DFT results

crystal & space group & theory & mean atomic volume [Å3/atom] \\
\hline
RuIr5 & C2/m & PET-OMat-S (machine-learned potential) & 14.4 \\
KAlMo2O8 & P-3m1 & PET-MAD-S 1.6 (machine-learned potential) & 15.7 \\
tetragonal K$_4$OI$_2$ & I4/mmm & DFT-PBE & 35.8 \\
In3Ag & I4/mmm & SevenNet-0 (machine-learned potential) & 24.6 \\
Y2InN3 & P4/mmm & MACE-MPA-0+D3(BJ) (machine-learned potential) & 14.0 \\
orthorhombic ruthenium monophosphide & Pnma & DFT-PBEsol & 13.1 \\
tetragonal SnSiGe$_2$ & P$\bar{4}$m2 & DFT (LDA) & 24.0 \\
orthorhombic Al$_2$InSb$_3$ & Imm2 & PET-OMat-S (machine-learned potential) & 32.1 \\
tetragonal Mo$_4$W & I4/m & PET-MAD-S 1.6 (machine-learned potential) & 15.9 \\
orthorhombic ZnCd$_3$Se$_4$ & Amm2 & AM05 & 26.7 \\
monoclinic Al$_2$InSc$_2$N$_5$ & C2/m & SevenNet-l3i5 (machine-learned potential) & 10.7 \\
TaHgS2 & R-3m & DFT-PBEsol & 20.7 \\